We ran r2SCAN meta-GGA on an unsupported nanowire of diameter 0.46 nm with its axis along [100], made of tetragonal W$_2$N (space group I4$_1$/amd) (wire stoichiometry W$_4$N$_2$, 6 atoms in the 1D unit cell) (remark: magnetic here, unlike the bulk, perhaps spuriously) and found that its average relaxation-induced bond strain with respect to the ideal as-cut geometry is -0.4 % and its maximum internuclear distance across the wire is 2.8 angstrom.
When an O vacancy capturing one H in amorphous In-Nb-O (In:Nb = 5:1) (net charge +1, H bridging three In atoms at 1.98, 2.11 and 2.16 Å, minimum H–O separation 2.47 Å) is calculated with r2SCAN meta-GGA (remark: a learned potential made the glass; this method's wavenumbers just missed their lab check), the highest H vibrational frequency in the harmonic approximation is 1188 cm^-1 and the Bader charge on H is -0.47 e.